First-principles data

interstitial H near the interface of amorphous Al2O3 on ZnO(11-20) (1.9 Å into the amorphous Al2O3 from interface 1, bonded to 1 O at charge +1, bonded to 1 Al at charge -1) was studied in HISS (remark: one site in one model; shallow levels aren't counted), where its thermodynamically stable charge state for all Fermi levels in the ZnO gap equals 1 e.